Computed values

Formula  Space group  Case  Method  e²Qq/h of ¹¹⁵In [MHz]  Quadrupole asymmetry parameter  net spin within the atom's Voronoi cell [electrons]  s-orbital spin population in the atom's PAW sphere [electrons]  l = 1 component of the spin population in the atom's PAW sphere [electrons]  Atomic d spin population ρ_d (PAW sphere) [electrons]
bixbyite In2O3  Ia-3  N on O's site next to a vacancy of In, charge 0, spin 1, on the In site with 6 O at a mean 2.19 Å, about C1 symmetry, nucleus: In with 5 O at 2.12 to 2.16 Å, 3.42 Å from the atom with the most spin  hybrid DFT (HSE06)  252  0.30  0.010  0.002  0.004  0.003